DFT results

We ran WC on Pb substituting for In in AgInSe2 (space group R-3m) (1 in 7) and found that its density of states within about 0.4 eV of the Fermi level is 0.357 states/eV per atom. When Pb2As3O6Br (space group P21/m) is calculated with HSE06, the calculated widest gap near the Fermi level is 4.434 eV and the calculated gap between filled and empty levels is 4.434 eV. When Ni2CoFe(10-10) surface (space group P-3m1) (t_film = 4.3 Å) is calculated with HISS, the calculated band gap is 0.00 eV. We ran HSE06 on Hg2CdZnS3Se (space group Pm) and found that its formation energy is -0.53 eV per atom. When the (001) surface of Y5InTe4 (space group I4/m) (9.1 Å film) is calculated with PBEsol, the density of states within about 0.2 eV of the Fermi level is 0.436 states/eV per atom. When La4Ni3O8 (space group I4/mmm) is calculated with PBEsol+DMFT, the largest lasting moment of a d shell in the paramagnet is 0.500 μB and the largest instantaneous moment of a d shell is 1.062 μB. When the (100) surface of YFeSi (space group P4/nmm) (8.0 Å film) is calculated with BEEF-vdW, the density of states within about 0.2 eV of the Fermi level is 1.011 states/eV per atom, the spin polarisation near the Fermi level is -28.61 % and the largest spin moment on one atom is 1.208 μB. We ran r²SCAN on GaAlAs2 (space group P-3m1) and found that its lattice constant a is 3.782 Å and its lattice constant c is 6.030 Å. When MgCa4 (space group Cc) is calculated with HSE06, the density of states within about 0.4 eV of the Fermi level is 0.851 states/eV per atom. We ran PBEsol on In5CN4 (space group I4/m) and found that its density of states within about 0.4 eV of the Fermi level is 0.389 states/eV per atom. We ran EAM (force field) on AlAu3 (space group Fmmm) and found that its volume is 17.0 Å³ per atom. We ran PBEsol on RuTiP(10-10) surface (space group P-62m) (t_film = 21.5 Å) and found that its surface energy is 2.64 J/m².